DFT results

When Nb₆C₂O₃N (Cm, No. 8) is calculated with HSE06 hybrid DFT, the calculated energy band gap is 0.00 eV.

We ran r2SCAN+rVV10 on Rb2PdAgF6 (Fm-3m) (remark: doubtful: a missing or small moment may come from starting with too little spin, or none) and found that its density of states within about 0.2 eV of the Fermi energy is 0.397 states/eV per atom.

We ran SG4 on YAuNi (Imma, No. 74) (in the unit cell of YPtNi) and found that its density of states within about 0.2 eV of the Fermi energy is 0.584 states/eV per atom.

We ran GGA-PBEsol on CoBiS (Pmn21) (+2.25% biaxial strain in the (010) plane) and found that its lowest optical phonon frequency at Γ (imaginary shown as negative) is 80.64 cm⁻¹.